Computed values

compound; case; method; bond-forming H···Cl distance [Å]; MBO(H···Cl) for the bond being formed
activated complex in the gas-phase protolytic reaction between BCl(OCH₃)₂ and CH₃OH that yields B(OCH₃)₃ and HCl; singlet reaction channel; ωB97X-D3(BJ); 1.82; 0.32
activated complex in the gas-phase protolytic reaction between SnClF and HF that yields SnF₂ and HCl; singlet reaction channel; ωB97X-D3(BJ); 1.41; 0.69